Simulation summary

According to PBE, Li8SeS3 [Pm-3m] has an aggregate shear-wave velocity VS of 3.953 km s⁻¹ and a Debye temperature from elastic constants of 513.0 K.
According to PBE, Ba₂SrAl₃Ge₃H₃ [R3, no. 146] has an aggregate shear-wave velocity VS of 2.897 km s⁻¹ and a Debye temperature from elastic constants of 344.0 K.
According to PBE, ordered Ta₀.₇₅Nb₀.₂₅P [C2, no. 5] has an aggregate shear-wave velocity VS of 3.522 km s⁻¹ and a Debye temperature from elastic constants of 462.5 K.
According to LDA, YScP₂O₈ [I4̄m2, no. 119] has an aggregate shear-wave velocity VS of 4.328 km s⁻¹ and a Debye temperature from elastic constants of 650.8 K.